DFT results

saddle point for the gas-phase SiH₂I₂ + SiH₃N(CH₃)₂ → SiHI₂N(CH₃)₂ + SiH₄ ligand-exchange reaction, reaction path with 2S+1 = 1 / ωB97X-D3(BJ) / r_Si–H (forming bond) 1.65 angstrom / Mayer bond order (MBO) of the Si–H bond being formed 0.52
SiClI₃* → SiClI₂* + I* on the Si-terminated NiSi₂(111) surface / r2SCAN+rVV10//rev-vdW-DF2 (remark: the same calculation in rev-vdW-DF2 missed its lab check) / activation energy from the adsorbed reactant 0.47 eV / apparent activation barrier, referenced to the gas-phase reactant -0.23 eV